Calculations on a Cd$_\text{Ga}$ center in GaS$_{2}$ (P$\bar{1}$) (1 out of 12) with HISS yield a calculated max. energy gap near E$_{F}$ of 1.465 eV, a calculated occupied-unoccupied gap of 1.050 eV, a net μ$_{spin}$ per cell of 1 μ_B and a highest spin magnetic moment among all atomic sites of 0.269 μ_B.

Calculations on a neutral F$_\text{i}$ center in MnPbTeO$_{6}$ (P312) (27-site supercell) with HSE (remark: not the ground state; doubtful: the moment doesn't fit the electron count, so bands are partly filled on this k-mesh) yield a calculated max. energy gap near E$_{F}$ of 1.976 eV, a calculated occupied-unoccupied gap of 0.000 eV, a net μ$_{spin}$ per cell of 8.25 μ_B and a highest spin magnetic moment among all atomic sites of 2.727 μ_B.